r2SCAN+rVV10 run on H-covered Ge(111) with one adatom bound to each topmost Ge, etch step (*Ge)GeH3 + HF(g) → *GeH + GeH3F(g) (HF breaking the last Ge-Ge back bond), computational cell spanning 1.25 nm² in the surface plane finished: bond length d_Ge–H in the product for the bond formed in the reaction = 1.54 Å